Computed values

NiSnO3 in R-3 was studied in GGA-PBE, where its effective mass of electrons equals 0.24 m₀.

scandium oxide in #12 (uniaxial strain ε = -3.6% along [001]) was studied in GGA-PBEsol, where its effective mass of electrons equals 2.94 m₀.

Within DFT-LDA, LiPC₂O₆ in #155 is found to have an effective mass of electrons of 2.09 m₀.

Within GGA-PBE, K₄TiSe₄ in #215 (remark: doubtful) is found to have an effective mass of electrons of 1.80 m₀.

Within r²SCAN, Ga₄Al₂PAs₅ in #8 ((100) plane strained biaxially by +3%) is found to have an effective mass of electrons of 0.09 m₀.

Within GGA-PBE, IGZO in #160 ((0001) plane strained biaxially by +1.5%) is found to have an effective mass of electrons of 0.18 m₀. As measured, unstrained InGaZnO4 (amorphous) has an electron mass of 0.34 m_e.

Within LAK, PbCdSSe in #160 (+3% (0001) biaxial strain, out-of-plane dimension fixed) is found to have an effective mass of electrons of 0.29 m₀.

GeSi₂O₆ in #15 was studied in GGA-PBE, where its effective mass of electrons equals 0.52 m₀.

Sc₂InGaO₆ in #187 was studied in GGA-PBEsol, where its effective mass of electrons equals 0.39 m₀.

K3PS2Se2 in Fmm2 was studied in r²SCAN, where its effective mass of electrons equals 0.84 m₀.

PbCd₄S₄Se in #119 ((100) plane strained biaxially by -3%) was studied in PBE+D3, where its effective mass of electrons equals 0.23 m₀.

InAlO₃ in #12 was studied in GGA-PBE, where its effective mass of electrons equals 0.24 m₀.

Within RPBE, BeGeF₄ in #62 is found to have an effective mass of electrons of 0.99 m₀.

Mo4S4Se3Te in Pm was studied in GFN1-xTB (tight binding) (remark: doubtful: it relaxed to a cell whose proportions differ from the given one's by over 8%), where its effective mass of electrons equals 1.00 m₀.

Within GGA-PBEsol, Pb2HfTiO6 in P4/mmm (remark: doubtful) is found to have an effective mass of electrons of 0.73 m₀.

Ga5AlP4As2 in P3m1 (-0.8% uniaxial strain along [11-20]) was studied in GGA-PBEsol (remark: doubtful: the result may have an error that comes from the set-up or the analysis), where its effective mass of electrons equals 0.21 m₀.

InScO₃ in #161 was studied in GGA-PBEsol, where its effective mass of electrons equals 0.39 m₀.

Within AM05, a two-dimensional (2D) nanosheet of Cd₃ZnCl₈ is found to have an effective mass of electrons of 0.50 m₀.

Ba3Ti2SnO9 in Pmm2 was studied in r²SCAN, where its effective mass of electrons equals 1.56 m₀.

Within r²SCAN, hafnium titanate in #47 (uniaxial strain ε = -1.2% along [100]) is found to have an effective mass of electrons of 0.92 m₀.

Sr₂CaMoO₆ in #225 (3 GPa) was studied in GGA-PBEsol, where its effective mass of electrons equals 0.84 m₀.

Within PW91, a two-dimensional (2D) nanosheet of tin diselenide is found to have an effective mass of electrons of 0.34 m₀.

In₃BN₄ in #6 was studied in GGA-PBEsol (remark: doubtful: the gap is so narrow that the bands may be inverted), where its effective mass of electrons equals 0.06 m₀.

Within r²SCAN, zinc metasilicate in #44 is found to have an effective mass of electrons of 0.36 m₀.